Calculated properties

Within TASK, B on Si's site near the interface of nitrided SiO2 on 4H-SiC(11-20) (1.9 Å into the 4H-SiC from interface 1) (remark: one site in one model; shallow levels aren't counted) is found to have an equilibrium charge state for EF = E_VBM of 4H-SiC of 0.00 e and a q(EF = EC), 4H-SiC of -1 e.